First-principles data

4H-silicon carbide (P6₃mc), Zn substitutional on Si, 4H polytype, charge +1, spin 3/2, on the hexagonal site of Si, about C3v symmetry, nucleus: C with 4 Si at 1.88 to 1.89 Å, 2.95 Å from the atom with the most spin, mean of 6 alike by HSE => ¹³C Fermi contact term a 3.01 MHz, dipolar ¹³C hyperfine coupling constant T (A∥ = a_iso + 2T) 2.23 MHz, Voronoi spin population of the atom 0.061 electrons, s contribution to the site's PAW-sphere spin magnetisation 0.002 electrons, p-orbital spin population in the atom's PAW sphere 0.038 electrons